Compound  Symmetry  System  observed  Theory  Remark  Workfunction [eV]
Ti2BC  P21/m  (100) surface, 13.1 Å film  -  DFT (LDA)  -  3.50
CrNb₂CN₂  Imm2  (010)-oriented surface, 6.5 Å film  -  DFT (LDA)  -  3.67
t-tellurium  -  (0001)-oriented surface, 4.0 Å film  Te (hexagonal, P3121): work function 4.95 eV  DFT (PBE)  -  4.24
beta-tin  -  (110)-oriented surface, 8.4 Å film  Sn (β (white tin), I41/amd): work function 4.3 eV (photoelectric)  DFT (PBE)  -  4.34
niobium arsenide (NbAs)  I4₁md  (110)-oriented surface, 6.1 Å film  -  DFT (PBE)  -  3.79
CoNiAs₂  P3̄m1  (112̄0)-oriented surface, 9.0 Å film  -  DFT (PBEsol)  -  5.04
CrTaTe4  Pmn21  sheet, 2 layers  -  r²SCAN+rVV10  -  4.77
germanium triphosphide (GeP₃)  R3̄m  (101̄1)-oriented surface, 10.3 Å film  -  DFT (PBE)  -  4.35
CaAg  -  (001) film, about 14 Å thick  -  PBEsol+D3(BJ)  -  3.12
Si₃C₂Ge  I4̄m2  (100)-oriented surface, 6.5 Å film  -  DFT (PBEsol)  -  4.55
Si₃Ge  Cc  (010)-oriented surface, 13.4 Å film, hydrogen-capped  -  DFT (PBEsol)  doubtful  4.14
CaZrCo4Si4  C2/m  (010) surface, 7.6 Å film  -  DFT (PBEsol)  -  4.33
TlGaGe₂Te₂  R3m  two-dimensional structure, 2 layers  -  r²SCAN+rVV10  doubtful  4.53
FeNiZnSn  P4mm  (110)-oriented surface, 4.3 Å film  -  WC  -  4.24
NiCuZn2  Pmmm  (110) surface, 8.4 Å film  -  DFT (r2SCAN)  -  4.81
GeSSe  -  iodine on the sulfur site (IS) in a sheet, 1 in 12  -  optB86b-vdW  doubtful  5.89